DFT results

Task: estimate the r²SCAN+rVV10 result for a surface Mg atom (bonded to 5 O, and to N of the adsorbate; 0.2 Å above the adsorbate-free surface's top heavy atom; one of 3 alike) beside intact adsorbed Hf(NMe2)4 on bare MgO(100) (coverage 0.71 per nm²).
Answer: shortest Mg–O bond 2.07 Å, d_max(Mg–O) 2.25 Å and Mg–N bond length to the adsorbate 2.34 Å

Task: estimate the r²SCAN+rVV10 result for a Mg atom (bonded to 5 O of the surface) of the adsorbed product of the step O-H* + O-Mg(C5H5)* → (O)2Mg* + CpH (earlier: MgCp2 binds at O-H and loses Cp as CpH) on amorphous InGaZnO4 with a surface OH density of 6.9 nm⁻² (surface concentration Γ = 0.86 nm⁻²) (remark: one small patch, and a learned potential made the glass; the surface is metastable, as it has a lower form; the product may have lower forms).
Answer: minimum adsorbate–substrate bond length d(Mg–O) 2.02 Å, longest Mg–O bond length to the surface 2.14 Å and z − z(top heavy atom of the adsorbate-free surface) -1.4 Å